Computed values

RPBE on r2SCAN+rVV10 geometries run on one Fe atom on free-standing graphene with a Stone-Wales defect (remark: not checked against measurements; assumes that the spin changes freely) finished: penetration barrier through the sheet from the landing site = 2.58 eV
rev-vdW-DF2 on r2SCAN+rVV10 geometries run on Sc adatom on pristine freestanding monolayer h-BN (remark: not checked against measurements; assumes that the spin changes freely) finished: penetration barrier through the sheet from the landing site = 4.96 eV
rev-vdW-DF2 on r2SCAN+rVV10 geometries run on single Au atom on unsupported 1H-phase MoSe2 monolayer with one substitutional O at an upper-face Se site (remark: not checked against measurements) finished: activation energy for passing through the sheet from above, starting from the landing site = 3.64 eV, penetration barrier from below, relative to the landing site = 3.66 eV
HSE06+rVV10 on r2SCAN+rVV10 geometries run on one Pd atom on free-standing monolayer 1H-MoS2 with O in place of both S atoms of one column (remark: not checked against measurements) finished: penetration barrier through the sheet from the landing site = 4.85 eV
r2SCAN+rVV10 run on one Ga atom on unsupported monolayer 1H-MoS2 with a 21.8° tilt boundary of pentagon-heptagon pairs, Mo-Mo bonded (remark: not checked against measurements; assumes that the spin changes freely; leaving the opening costs more) finished: penetration barrier through the sheet from the landing site = 0.40 eV
HSE06+rVV10 on r2SCAN+rVV10 geometries run on single Ti atom on freestanding 1T-HfS2 monolayer with two S vacancies at nearest sites on opposite faces (remark: not checked against measurements; the highest hop lies on one face, not in the crossing) finished: penetration barrier through the sheet from the landing site = 1.92 eV
r2SCAN+rVV10 run on single V atom on free-standing graphene with a divacancy, 4 rim atoms replaced by N and O in turn (remark: not checked against measurements; leaving the opening costs more) finished: penetration barrier through the sheet from the landing site = 0.11 eV
RPBE on r2SCAN+rVV10 geometries run on one Ti atom on free-standing graphene with a divacancy whose 4 rim atoms are replaced by N (remark: not checked against measurements; leaving the opening costs more) finished: penetration barrier through the sheet from the landing site = 0.57 eV
r2SCAN+rVV10 run on Cd/h-BN free-standing monolayer with a pentagon-heptagon grain boundary, tilt angle 21.8°, homoelemental B-B bonds (one Cd atom) (remark: not checked against measurements) finished: activation energy for passing through the sheet from above, starting from the landing site = 7.47 eV, penetration barrier from below, relative to the landing site = 7.46 eV
HSE06+rVV10 on r2SCAN+rVV10 geometries run on 1T-SnS2 monolayer, free-standing, with one top-side S point vacancy and one Hf atom (remark: not checked against measurements; may not be converged; a trap on the path costs more to leave; from below, a trap on the path costs more to leave; the highest hop lies on one face, not in the crossing) finished: activation energy for passing through the sheet from above, starting from the landing site = 0.77 eV, penetration barrier from below, relative to the landing site = 1.56 eV
r2SCAN+rVV10 run on one Ir atom on free-standing single-layer 1H-MoS2 with a lone substitutional Re on one Mo position (remark: not checked against measurements) finished: penetration barrier through the sheet from the landing site = 3.35 eV
HSE06+rVV10 on r2SCAN+rVV10 geometries run on single Ag atom on a freestanding hexagonal-phase SiO2 bilayer, pristine (remark: not checked against measurements) finished: penetration barrier through the sheet from the landing site = 0.66 eV, out-of-plane migration barrier through the layer, starting at the deepest site = 0.63 eV
HSE06+rVV10 on r2SCAN+rVV10 geometries run on one Cu atom on free-standing monolayer 1H-MoSe2 with one Se vacancy in the upper face (remark: not checked against measurements) finished: activation energy for passing through the sheet from above, starting from the landing site = 3.50 eV, penetration barrier from below, relative to the landing site = 2.19 eV
HSE06+rVV10 on r2SCAN+rVV10 geometries run on one Rh atom on free-standing pristine monolayer 1T-HfSe2 (remark: not checked against measurements; may not be converged) finished: penetration barrier through the sheet from the landing site = 1.63 eV
rev-vdW-DF2 on r2SCAN+rVV10 geometries run on one Mn atom on free-standing monolayer h-BN with a four-atom hole (one N and its three neighbours) whose 6 rim atoms each carry one H (remark: not checked against measurements) finished: penetration barrier through the sheet from the landing site = 1.06 eV
r2SCAN+rVV10 on rev-vdW-DF2 geometries run on one Mn atom on a free-standing pristine NbS2 monolayer with the trigonal prismatic 1H structure (remark: not checked against measurements; assumes that the spin changes freely; noisy, as this method makes the sheet falsely magnetic) finished: penetration barrier through the sheet from the landing site = 3.98 eV